{"compound": "MoI3 adsorbate on a Mo/Si-terminated (110) slab of tetragonal MoSi2", "method": "detailed balance with unit sticking on RPBE//rev-vdW-DF2", "remark": "the same calculation in rev-vdW-DF2 missed its lab check on binding energies", "log10 of the desorption rate constant in s⁻¹ at 200 °C": -21.2, "log10 of the desorption rate constant in s⁻¹ at 300 °C": -14.3, "log10 of the desorption rate constant in s⁻¹ at 400 °C": -9.4}